Computed values

DFT-r2SCAN predicts that Al3 Co1 Si2 Y3 in P6̄2m, hexagonal has a crystallographic density Dx of 4.55 g cm⁻³, an energy above the convex hull of competing phases of -11 meV atom⁻¹, an atomization energy per atom of 4.86 eV atom⁻¹ and an electronic DOS g(EF) of 0.26 per eV per atom.
DFT-r2SCAN gives La4 Ru1 Sc2 Si3 in Immm, orthorhombic (non-spin-polarized) a crystallographic density Dx of 5.48 g cm⁻³, an atomization energy per atom of 5.00 eV atom⁻¹ and an electronic DOS g(EF) of 0.864 per eV per atom.